First-principles data

compound & space group & case & functional & result \\
\hline
hexagonal Zr₄InGeN₂ & P6̄m2, No. 187 & neutral point defect Nᵢ, 32-atom cell & vdW-DF-cx & DOS near EF (about ±0.4 eV) 0.424 states/eV per atom \\
monoclinic MgZr₃Sc₃Sn & Pm, No. 6 & - & hybrid DFT (HSE06) & DOS near EF (about ±0.4 eV) 0.938 states/eV per atom; formation energy referenced to the P6̄m2 phases of MgZr₆Sn and MgSc₆Sn 37.81 meV atom⁻¹ \\
Ti4InSnC2 & P-6m2 & Mg substituting for In, 1 in 4 & mTASK & DOS near EF (about ±0.4 eV) 0.358 states/eV per atom \\
tetragonal LaZrSi & P4/nmm, No. 129 & - & hybrid DFT (HSE06) & DOS near EF (about ±0.4 eV) 0.844 states/eV per atom \\